Calculated properties

Q: What does r2SCAN+rVV10 give for a free-standing (110) slab of monoclinic (P21/c) HfO$_2$ with 8 cation layers (peroxide-type oxygen adsorption on both sides, 1 O per side per 38 Å² cell) (remark: not checked against measurements)?
A: The specific surface energy (mean of both faces, relative to the crystal and free O2 at 0 K) is 1.92 J m⁻², the energy with respect to the bulk monoclinic (P21/c) phase and isolated O$_2$ at 0 K is 568.3 meV per cation, the energy of the peroxide-bearing film minus that of the bare film and the O$_2$ consumed, per added O is 0.054 eV, the magnitude of the vacuum potential step across the slab is 0.00 eV and the ionisation energy minus that of the adsorbate-free film (taken from the bulk valence band edge, mean of both sides) is 0.43 eV.

Q: What does B2GP-PLYP-D3(BJ)//ωB97X-D3(BJ) give for the gas-phase dissociation tBuCHO → tBu + HCO (parent molecule: 2,2-dimethylpropanal) (remark: not checked against measurements)?
A: The bond dissociation energy D_0 is 3.31 eV.

Task: estimate the LAK + Boltzmann transport with a constant mean free path result for Be$_5$Pd [F$\bar{4}$3m] (r2SCAN-relaxed structure) (remark: not checked against measurements).
Answer: transverse orbital magnetoresistance ratio averaged over three axes for field times mean free path of 100 T nm 1.0 %, transverse orbital magnetoresistance ratio averaged over three axes for field times mean free path of 1000 T nm 63 %, orbital LMR at B × MFP = 100 T nm (mean of three axes) 0.34 % and orbital LMR at B × MFP = 1000 T nm (mean of three axes) 6.2 %

Q: What does ωB97M-V//ωB97X-D3(BJ) give for gaseous ZnMe2(PMe3) (name: dimethyl(trimethylphosphine)zinc) (remark: not checked against measurements)?
A: The VIE is 8.24 eV and the IE_ad is 7.23 eV.

Task: estimate the HSE06 ΔSCF on r2SCAN geometries result for interstitial Li next to interstitial O in diamond cubic Si [Fd-3m] (charge +1, atom: O with 2 Si at 1.65 Å and 1 Li at 1.87 Å, part of the defect) (remark: such values missed their lab check; one k-point can split like atoms by about 0.3 eV).
Answer: ΔE$_B$(O 1s) relative to O_i (q = 0) 0.86 eV

Q: What does r2SCAN give for an O atom (bonded to 1 In, 1 Ga and 1 Zn; to 1 In and 3 Zn without the defect; 3.36 Å from the defect) at interstitial H (charge +1; as a hydroxyl; nearest metals Zn at 2.4 Å, In at 2.5 Å, Ga at 2.6 Å, Ga at 2.9 Å and In at 2.9 Å) in amorphous InGaZnO_x (In/Ga/Zn molar ratio 3/1/2) (remark: not checked against measurements; a learned potential made the glass; includes a lasting rearrangement of the glass; without the cell's charged background, about 0.2 eV higher per unit of positive charge; with the core hole its sign may differ)?
A: The initial-state oxygen 1s core-electron binding energy minus its mean value in the film without defects is -0.81 eV and the O 1s BE shift (initial state only, same atom, defective minus pristine) is -0.07 eV.

Q: What does ωB97M-V//PBE0-D3(BJ) give for gaseous YF2?
A: The ground-state spin multiplicity is 2.

Q: What does HSE06 ΔSCF on r2SCAN geometries give for a Zn atom (neighbours O at 1.92, 2.00 and 2.01 Å; H at 1.75 Å; nearest metal In at 2.96 Å; 1.75 Å from the defect) at interstitial H (charge -1; as H on metal; nearest metals Zn at 1.7 Å, In at 2.1 Å, Zn at 2.9 Å, Ga at 3.0 Å and In at 3.2 Å) in amorphous-phase InGaZnO$_4$ (remark: not checked against measurements; a learned potential made the glass; usually not the lowest form at this charge; includes a lasting rearrangement of the glass; without the cell's charged background, about 0.2 eV higher per unit of positive charge)?
A: The Zn 2p chemical shift in binding energy, referenced to the average of all Zn sites in the defect-free film is 0.16 eV.

Task: estimate the r2SCAN+rVV10 result for SF6 adsorbed on TiN(111), with a full layer of O in the places of the next N, and H on one O in three (coverage 1.08 per nm², intact) (remark: an idealized termination; at best metastable, as a reacted form is lower in r2SCAN+rVV10).
Answer: shortest adsorbate-surface F(ads)···H(surf) contact (non-bonded) 2.48 Å and largest change in S–F bond distance upon adsorption -0.001 Å

Q: What does BEEF-vdW on rescaled rev-vdW-DF2 geometries give for the Ta_Al defect 2.4 Å below the Al(111) surface (remark: the same calculation in rev-vdW-DF2 missed its lab check on pure metals)?
A: The reaction energy ΔE for host + Ta(s) → Ta-substituted host + Al(s) is -0.53 eV and the ΔE$_{seg}$ (this site minus the equivalent site at 4.7 Å depth) is 0.33 eV.

Task: estimate the DD-PBE0 result for the fluorine-on-oxygen substitutional defect in amorphous indium-gallium-zinc oxide (In:Ga:Zn molar ratio of 1:3:2) (at an O site with original bond lengths of 1.82 and 1.88 Å (Ga–O) and 1.94 Å (Zn–O), E$_F$ at the CBM, relative to ½F$_2$ and ½O$_2$) (remark: a learned potential made the glass; not checked against measurements; one site in one model).
Answer: formation energy in charge state +1 0.16 eV

Q: What does rev-vdW-DF2 give for PO* → O* + P* on Co(0001) (remark: not checked against measurements)?
A: The ΔE$_r$ (each adsorbed species calculated separately) is -0.34 eV.

Q: What does rev-vdW-DF2 give for the fragmentation of adsorbed CHOH into CH and OH adspecies on Si-terminated TaSi$_2$(10$\bar{1}$2) (remark: this method missed its lab check; the surface itself rearranges)?
A: The E$_{TS}$ − E$_{IS}$, with the adsorbed reactant as initial state is 0.45 eV.

Q: What does HISS give for a vacancy on the O sublattice (V$_{O}$) in wurtzite zinc oxide [P6$_3$mc] (net spin moment: 0 μB for charge +2, 1 μB for charge +1) (remark: one charge is never the lowest (negative U); this method missed its lab check)?
A: The E(+/2+) - E$_{VBM}$ is 2.55 eV and the E$_{CBM}$ - E(+/2+) is 0.91 eV.

Task: estimate the PBEsol ΔSCF on HSE06 geometries result for a Hf atom (bonded to 1 H at 1.98 Å and 7 O at 2.06 to 2.26 Å; bonded to the added H; 4.0 Å into the orthorhombic Hf0.5Zr0.5O2 from the interface) at interstitial H (charge -1; 4.1 Å into the orthorhombic Hf0.5Zr0.5O2 from the interface) in a stack of o-Hf$_{0.5}$Zr$_{0.5}$O$_2$(100) on a-SiO$_2$ (remark: atoms' shifts narrowly missed their lab check; one small model of the interface; the alloy is an ordered stand-in; the frozen core made Hf's shifts 21% too large in test molecules).
Answer: core-level Hf 4f binding-energy shift (relative to the mean line inside the orthorhombic Hf0.5Zr0.5O2 without the defect) -0.41 eV, initial-state part of the Hf 4f shift (relative to the mean line inside the orthorhombic Hf0.5Zr0.5O2 without the defect) -0.33 eV and Hf 4f core-level shift due to final-state effects, taking as reference the mean line inside the defect-free orthorhombic Hf$_{0.5}$Zr$_{0.5}$O$_2$ film -0.08 eV

Task: estimate the PBE0-D3(BJ)//ωB97X-D3(BJ) result for the gas-phase ion-pair formation e⁻ + n-C4H10 → CH3CHCH2CH3⁺ + H⁻ + e⁻ (parent molecule: butane) (remark: not checked against measurements).
Answer: 0 K thermochemical threshold energy 10.59 eV